Task: estimate the rev-vdW-DF2 result for adsorbed NH$_{2}$NH on Rh(211) (remark: this method missed its lab check).
Answer: formation energy (against NH3(g) and H2(g)) 0.30 eV

Task: estimate the HSE06 (relaxed in HSE06) result for one N atom replacing one O atom in amorphous In-Ga oxide (In:Ga atomic ratio 1:1) (mean over sites, Fermi level at the conduction band minimum, against ½N$_{2}$ and ½O$_{2}$) (remark: a learned potential made the glass; not checked against measurements, and a related check on crystals missed).
Answer: formation energy (charge +1) 5.33 eV, formation energy (charge 0) 4.68 eV and formation energy (charge -1) 3.79 eV